DFT results

An O atom (bonded to 1 In, 1 Ga and 1 Zn; 2.78 Å from the defect) at an O vacancy (charge +2; the missing O was bonded to 2 In and 2 Zn; nearest metals In at 2.0 Å, In at 2.2 Å, Zn at 2.6 Å, Zn at 2.9 Å and Zn at 3.1 Å) in amorphous In-Ga-Zn oxide (In:Ga:Zn = 3:1:1) was studied in LAK on r2SCAN geometries (remark: such values missed their lab check; a learned potential made the glass; includes a lasting rearrangement of the glass; the sign means little, as η is near 1), where its ¹⁷O quadrupole coupling C_Q (eQV_zz/h) equals 4.11 MHz. An O atom (bonded to 3 Ga; to 1 In and 3 Ga without the defect; 2.68 Å from the defect) at interstitial H (charge -1; as a hydroxyl; nearest metals In at 2.6 Å, In at 2.7 Å, In at 2.7 Å, In at 2.7 Å and In at 2.7 Å) in amorphous mixed oxide of indium, gallium and zinc in the atomic proportions 4:1:1 was studied in r²SCAN (remark: such values missed their lab check; a learned potential made the glass; the structure isn't a minimum in HSE06; it may ionize in a larger cell; metals trap two of the electrons, and in HSE06 such forms are almost never as stable as charge +1), where its ¹⁷O quadrupole coupling C_Q (eQV_zz/h) equals 4.25 MHz and its asymmetry η_Q of the quadrupole coupling tensor equals 0.40. An O atom (of a hydroxyl; neighbours Ga at 1.91 Å (which has 5 O), Ga at 1.98 Å (6 O); H at 0.968 Å; 0.97 Å from the defect) at interstitial H (charge -1; as a hydroxyl; nearest metals Ga at 2.4 Å, Ga at 2.6 Å, Ga at 2.8 Å, Ga at 2.8 Å and Ga at 2.9 Å) in amorphous-phase Ga₂O₃ was studied in HSE06 on r2SCAN geometries (remark: such values missed their lab check; a learned potential made the glass; metals trap two of the electrons), where its ¹⁷O quadrupole coupling C_Q (eQV_zz/h) equals -7.13 MHz and its asymmetry η_Q of the quadrupole coupling tensor equals 0.57. Within LAK on r2SCAN geometries, an O atom (bonded to 2 In and 1 Ga at 1.84 to 2.16 Å) in amorphous mixed oxide of indium, gallium and zinc in the atomic proportions 1:3:6 (defect-free, melt-quenched sample 5) (remark: such values missed their lab check; a learned potential made the glass) is found to have a ¹⁷O quadrupole coupling C_Q (eQV_zz/h) of 2.66 MHz. Within LAK on r2SCAN geometries, an O atom (bonded to 2 In and 2 Zn at 2.03 to 2.19 Å) in amorphous indium-zinc oxide (1:2 In:Zn) (defect-free, melt-quenched sample 4) (remark: such values missed their lab check; a learned potential made the glass) is found to have a ¹⁷O quadrupole coupling C_Q (eQV_zz/h) of -2.27 MHz. Within r2SCAN with semicore states, an O atom (bonded to 3 Ga at 1.83 to 1.88 Å) in amorphous gallium-zinc oxide (5:1 Ga:Zn) (defect-free, melt-quenched sample 4) (remark: such values missed their lab check; a learned potential made the glass) is found to have a ¹⁷O quadrupole coupling C_Q (eQV_zz/h) of 5.43 MHz. An O atom (bonded to 1 In and 2 Ga; 2.53 Å from the defect) at interstitial H (charge -1; as H on metal; nearest metals In at 1.9 Å, In at 2.0 Å, Ga at 3.0 Å, Ga at 3.2 Å and In at 3.4 Å) in amorphous mixed oxide of indium, gallium and zinc in the atomic proportions 2:3:1 was studied in LAK on r2SCAN geometries (remark: such values missed their lab check; a learned potential made the glass; the structure isn't a minimum in HSE06; usually not the lowest form at this charge; the sign means little, as η is near 1), where its ¹⁷O quadrupole coupling C_Q (eQV_zz/h) equals -3.96 MHz. Within LAK on r2SCAN geometries, an O atom (bonded to 4 Zn; 2.69 Å from the defect) at an O vacancy (charge +2; the missing O was bonded to 4 Zn; nearest metals Zn at 1.9 Å, Zn at 2.0 Å, Zn at 2.1 Å, Zn at 2.9 Å and Zn at 3.3 Å) in amorphous indium-zinc oxide (1:5 In:Zn) (remark: such values missed their lab check; a learned potential made the glass) is found to have a ¹⁷O quadrupole coupling C_Q (eQV_zz/h) of -1.78 MHz. An O atom (bonded to 2 In and 2 Ga at 1.88 to 2.65 Å) in amorphous indium-gallium oxide (1:5 In:Ga) (defect-free, melt-quenched sample 5) was studied in LAK on r2SCAN geometries (remark: such values missed their lab check; a learned potential made the glass), where its ¹⁷O quadrupole coupling C_Q (eQV_zz/h) equals 2.25 MHz. Within LAK on r2SCAN geometries, an O atom (bonded to 1 In, 1 Ga and 2 Zn at 1.83 to 2.35 Å) in amorphous mixed oxide of indium, gallium and zinc in the atomic proportions 5:1:6 (defect-free, melt-quenched sample 5) (remark: such values missed their lab check; a learned potential made the glass) is found to have a ¹⁷O quadrupole coupling C_Q (eQV_zz/h) of -2.87 MHz. Within HSE06 on r2SCAN geometries, an O atom (bonded to 1 Ga and 3 Zn; 3.20 Å from the defect) at an O vacancy (charge +2; the missing O was bonded to 3 Ga; nearest metals Ga at 1.8 Å, Ga at 1.8 Å, Ga at 2.3 Å, Zn at 3.3 Å and Zn at 3.4 Å) in amorphous Ga-Zn oxide (Ga:Zn = 1:1) (remark: such values missed their lab check; a learned potential made the glass; includes a lasting rearrangement of the glass) is found to have a ¹⁷O quadrupole coupling C_Q (eQV_zz/h) of -2.48 MHz. An O atom (bonded to 1 Ga and 2 Zn; to 1 Ga and 3 Zn without the defect; 2.63 Å from the defect) at an O vacancy with one H 3.4 Å away (charge -1; as H on metal; the missing O was bonded to 2 Ga and 2 Zn; the metals nearest to the vacant site are Zn at 1.3 Å, Zn at 1.6 Å, Ga at 2.3 Å, In at 2.8 Å and Ga at 3.2 Å) in amorphous InGaZnO4 (cooled at 3 K/ps) was studied in LAK on r2SCAN geometries (remark: such values missed their lab check; a learned potential made the glass; it may ionize in a larger cell; metals trap two of the electrons, and in HSE06 such forms are almost never as stable as charge +1), where its ¹⁷O quadrupole coupling C_Q (eQV_zz/h) equals -2.94 MHz. An O atom (bonded to 1 In, 1 Ga and 1 Zn; 3.14 Å from the defect) at interstitial H (charge -1; as H on metal; nearest metals Ga at 1.6 Å, Zn at 2.2 Å, Zn at 2.6 Å, Ga at 3.1 Å and Ga at 3.2 Å) in amorphous In-Ga-Zn oxide (In:Ga:Zn = 1:2:1) was studied in HSE06 on r2SCAN geometries (remark: such values missed their lab check; a learned potential made the glass; usually not the lowest form at this charge; includes a lasting rearrangement of the glass), where its ¹⁷O quadrupole coupling C_Q (eQV_zz/h) equals 5.61 MHz. An O atom (bonded to 2 In and 1 Ga; 3.12 Å from the defect) at interstitial H (charge -1; as H on metal; nearest metals In at 1.9 Å, In at 2.3 Å, Ga at 3.0 Å, Ga at 3.1 Å and In at 3.2 Å) in amorphous In-Ga oxide (In:Ga = 2:1) was studied in LAK on r2SCAN geometries (remark: such values missed their lab check; a learned potential made the glass; usually not the lowest form at this charge), where its ¹⁷O quadrupole coupling C_Q (eQV_zz/h) equals 4.56 MHz. An O atom (bonded to 3 Ga; 3.63 Å from the defect) at an O vacancy (charge +2; the missing O was bonded to 2 Ga and 1 Zn; nearest metals Zn at 2.2 Å, Ga at 2.9 Å, Ga at 3.4 Å, Ga at 3.4 Å and Zn at 3.4 Å) in amorphous gallium-zinc oxide (2:1 Ga:Zn) was studied in LAK on r2SCAN geometries (remark: such values missed their lab check; a learned potential made the glass; includes a lasting rearrangement of the glass), where its ¹⁷O quadrupole coupling C_Q (eQV_zz/h) equals 5.58 MHz. An O atom (bonded to 3 In; 3.31 Å from the defect) at interstitial H (charge -1; as H on metal; nearest metals In at 1.9 Å, In at 2.8 Å, In at 2.8 Å, In at 3.1 Å and In at 3.5 Å) in amorphous-phase In₂O₃ was studied in r²SCAN (remark: such values missed their lab check; a learned potential made the glass; usually not the lowest form at this charge), where its ¹⁷O quadrupole coupling C_Q (eQV_zz/h) equals 3.32 MHz and its asymmetry η_Q of the quadrupole coupling tensor equals 0.70. An O atom (bonded to 3 In; 2.59 Å from the defect) at an O vacancy holding one H (charge +1; as H on metal; the missing O was bonded to 2 In and 2 Ga; nearest metals Ga at 1.9 Å, In at 2.3 Å, Ga at 2.4 Å, In at 2.5 Å and Ga at 3.4 Å) in amorphous indium-gallium oxide (3:1 In:Ga) was studied in HSE06 on r2SCAN geometries (remark: such values missed their lab check; a learned potential made the glass; the structure isn't a minimum in HSE06; includes a lasting rearrangement of the glass), where its ¹⁷O quadrupole coupling C_Q (eQV_zz/h) equals 5.04 MHz. An O atom (bonded to 1 In, 1 Ga and 2 Zn; 3.65 Å from the defect) at an O vacancy holding two H (charge +2; as one H on metal and a hydroxyl; the missing O was bonded to 2 In and 2 Zn; nearest metals In at 1.9 Å, Zn at 2.1 Å, Zn at 2.2 Å, Ga at 3.1 Å and In at 3.2 Å) in amorphous mixed oxide of indium, gallium and zinc in the atomic proportions 1:1:4 was studied in LAK on r2SCAN geometries (remark: such values missed their lab check; a learned potential made the glass), where its ¹⁷O quadrupole coupling C_Q (eQV_zz/h) equals 1.97 MHz. Within r²SCAN, an O atom (bonded to 2 In and 1 Ga; 3.10 Å from the defect) at an O vacancy holding one H (charge +1; as H on metal; the missing O was bonded to 1 In and 2 Ga; nearest metals Ga at 1.7 Å, In at 2.0 Å, Ga at 2.6 Å, Ga at 3.3 Å and In at 3.4 Å) in amorphous indium-gallium oxide (1:2 In:Ga) (remark: such values missed their lab check; a learned potential made the glass) is found to have a ¹⁷O quadrupole coupling C_Q (eQV_zz/h) of 5.21 MHz and an asymmetry η_Q of the quadrupole coupling tensor of 0.53. An O atom (bonded to 2 In and 1 Zn; 2.89 Å from the defect) at an O vacancy holding two H (charge +2; as one H on metal and a hydroxyl; the missing O was bonded to 4 In; nearest metals In at 1.9 Å, In at 2.4 Å, In at 2.5 Å, In at 2.9 Å and Zn at 3.5 Å) in amorphous indium-zinc oxide (2:1 In:Zn) was studied in r²SCAN (remark: such values missed their lab check; a learned potential made the glass), where its ¹⁷O quadrupole coupling C_Q (eQV_zz/h) equals 4.72 MHz and its asymmetry η_Q of the quadrupole coupling tensor equals 0.53. Within HSE06 on r2SCAN geometries, an O atom (bonded to 3 Ga; 1.54 Å from the defect) at an O vacancy (charge +2; the missing O was bonded to 2 Ga; nearest metals Ga at 1.6 Å, Ga at 2.7 Å, Zn at 2.8 Å, Ga at 3.1 Å and In at 3.5 Å) in amorphous mixed oxide of indium, gallium and zinc in the atomic proportions 1:3:2 (remark: such values missed their lab check; a learned potential made the glass; includes a lasting rearrangement of the glass) is found to have a ¹⁷O quadrupole coupling C_Q (eQV_zz/h) of 6.00 MHz. An O atom (bonded to 4 Zn; 3.72 Å from the defect) at an O vacancy holding two H (charge 0; as two H on metals; the missing O was bonded to 4 Zn; nearest metals Zn at 2.0 Å, Zn at 2.1 Å, Zn at 2.4 Å, Zn at 2.8 Å and Zn at 2.9 Å) in amorphous gallium-zinc oxide (1:5 Ga:Zn) was studied in LAK on r2SCAN geometries (remark: such values missed their lab check; a learned potential made the glass; includes a lasting rearrangement of the glass), where its ¹⁷O quadrupole coupling C_Q (eQV_zz/h) equals -2.22 MHz. An O atom (bonded to 2 In and 1 Ga at 1.85 to 2.13 Å) (the higher in coupling of 2 such) in amorphous indium-gallium oxide (1:1 In:Ga) (defect-free, melt-quenched sample 8) was studied in r2SCAN with semicore states (remark: such values missed their lab check; a learned potential made the glass), where its ¹⁷O quadrupole coupling C_Q (eQV_zz/h) equals 5.12 MHz. Within LAK on r2SCAN geometries, an O atom (bonded to 2 In and 2 Zn; 3.09 Å from the defect) at an O vacancy holding one H (charge -1; as H on metal; the missing O was bonded to 1 In and 3 Zn; nearest metals In at 1.5 Å, Zn at 1.8 Å, Zn at 1.9 Å, Zn at 2.2 Å and In at 3.3 Å) in amorphous In-Zn oxide (In:Zn = 1:3) (remark: such values missed their lab check; a learned potential made the glass; it may ionize in a larger cell; metals trap two of the electrons, and in HSE06 such forms are almost never as stable as charge +1) is found to have a ¹⁷O quadrupole coupling C_Q (eQV_zz/h) of 2.58 MHz. Within LAK on r2SCAN geometries, an O atom (bonded to 2 In and 2 Zn; to 2 In, 1 Ga and 1 Zn without the defect; 3.04 Å from the defect) at an O vacancy holding one H (charge +1; as H on metal; the missing O was bonded to 2 Ga and 1 Zn; nearest metals Ga at 1.7 Å, Zn at 2.1 Å, Ga at 2.8 Å, Zn at 2.9 Å and In at 3.4 Å) in amorphous mixed oxide of indium, gallium and zinc in the atomic proportions 2:1:2 (remark: such values missed their lab check; a learned potential made the glass; includes a lasting rearrangement of the glass) is found to have a ¹⁷O quadrupole coupling C_Q (eQV_zz/h) of 2.32 MHz. Within HSE06 on r2SCAN geometries, an O atom (bonded to 3 Ga; 3.76 Å from the defect) at interstitial H (charge +1; as a hydroxyl; nearest metals Ga at 2.5 Å, Zn at 2.6 Å, Zn at 2.7 Å, Ga at 2.8 Å and Zn at 3.0 Å) in amorphous gallium-zinc oxide (1:2 Ga:Zn) (remark: such values missed their lab check; a learned potential made the glass; includes a lasting rearrangement of the glass) is found to have a ¹⁷O quadrupole coupling C_Q (eQV_zz/h) of 5.00 MHz. Within r2SCAN with semicore states, an O atom (bonded to 2 In and 2 Zn at 1.99 to 2.19 Å) in amorphous indium-zinc oxide (5:1 In:Zn) (defect-free, melt-quenched sample 3) (remark: such values missed their lab check; a learned potential made the glass) is found to have a ¹⁷O quadrupole coupling C_Q (eQV_zz/h) of 1.29 MHz. An O atom (neighbours Zn at 2.02 Å (which has 3 O), Zn at 2.04 Å (4 O), In at 2.12 Å (5 O), In at 2.18 Å (5 O); 2.82 Å from the defect) at an O vacancy holding one H (charge +1; as H on metal; the missing O was bonded to 2 In and 2 Zn; nearest metals In at 1.9 Å, Zn at 2.0 Å, Zn at 2.4 Å, In at 2.6 Å and Ga at 3.5 Å) in amorphous mixed oxide of indium, gallium and zinc in the atomic proportions 5:1:3 was studied in LAK on r2SCAN geometries (remark: such values missed their lab check; a learned potential made the glass), where its ¹⁷O quadrupole coupling C_Q (eQV_zz/h) equals 3.40 MHz and its asymmetry η_Q of the quadrupole coupling tensor equals 0.45. Within HSE06 on r2SCAN geometries, an O atom (bonded to 1 In and 2 Ga; 3.06 Å from the defect) at interstitial H (charge -1; as a hydroxyl; nearest metals Ga at 2.3 Å, Ga at 2.4 Å, Ga at 2.6 Å, Ga at 2.7 Å and Ga at 2.8 Å) in amorphous In-Ga-Zn oxide (In:Ga:Zn = 1:4:1) (remark: such values missed their lab check; a learned potential made the glass; metals trap two of the electrons, and in HSE06 such forms are almost never as stable as charge +1; includes a lasting rearrangement of the glass) is found to have a ¹⁷O quadrupole coupling C_Q (eQV_zz/h) of 4.86 MHz. Within LAK on r2SCAN geometries, an O atom (bonded to 3 In and 1 Ga; to 2 In and 1 Ga without the defect; 2.78 Å from the defect) at an O vacancy holding one H (charge -1; as H on metal; the missing O was bonded to 2 In, 1 Ga and 1 Zn; nearest metals Ga at 1.6 Å, In at 2.1 Å, In at 2.2 Å, Zn at 2.9 Å and Zn at 3.0 Å) in amorphous mixed oxide of indium, gallium and zinc in the atomic proportions 3:2:1 (remark: such values missed their lab check; a learned potential made the glass; it may ionize in a larger cell; metals trap two of the electrons, and in HSE06 such forms are almost never as stable as charge +1; the sign means little, as η is near 1) is found to have a ¹⁷O quadrupole coupling C_Q (eQV_zz/h) of -1.78 MHz.